At the HSE06 level, NiTeSe (P3m1) shows a computed band gap in the presence of spin-orbit coupling of 0.00 eV. At the r²SCAN level, Na3U2TiS6 (C2/m) shows a computed band gap in the presence of spin-orbit coupling of 0.00 eV. According to r²SCAN, RuTa (Cmmm, No. 65) has a computed band gap in the presence of spin-orbit coupling of 0.00 eV. According to r²SCAN, Ca6Au2Ga (Fmmm) has a computed band gap in the presence of spin-orbit coupling of 0.00 eV. According to HSE06, Bi2GaLa (P2_1/m, No. 11) has a computed band gap in the presence of spin-orbit coupling of 0.00 eV. At the r²SCAN level, BiCoZr4 (P2_1/m, No. 11) shows a computed band gap in the presence of spin-orbit coupling of 0.00 eV. At the r²SCAN level, La8CuSn2 (C2/m) shows a computed band gap in the presence of spin-orbit coupling of 0.00 eV. At the r²SCAN level, PtPd4W (P2/m, No. 10) shows a computed band gap in the presence of spin-orbit coupling of 0.00 eV. According to HSE06, Mo3Te2Se2S2 (P3m1) has a computed band gap in the presence of spin-orbit coupling of 0.00 eV. At the r²SCAN level, BiHf2P (R3m, No. 160) shows a computed band gap in the presence of spin-orbit coupling of 0.00 eV. At the r²SCAN level, In7Sb (Fm-3m, No. 225) shows a computed band gap in the presence of spin-orbit coupling of 0.00 eV. According to r²SCAN, Ra5CmO6 (C2/m, No. 12) has a computed band gap in the presence of spin-orbit coupling of 0.00 eV. At the r²SCAN+rVV10 level, V3TaTe8 (R-3m, No. 166) shows a computed band gap in the presence of spin-orbit coupling of 0.00 eV. According to r²SCAN, Ti2Ta3Nb (P21/m) has a computed band gap in the presence of spin-orbit coupling of 0.00 eV. At the r²SCAN level, Ag5Pt2 (C2/m, No. 12) shows a computed band gap in the presence of spin-orbit coupling of 0.00 eV. At the r²SCAN level, HfPd2Sb (P6_3/mmc, No. 194) shows a computed band gap in the presence of spin-orbit coupling of 0.00 eV.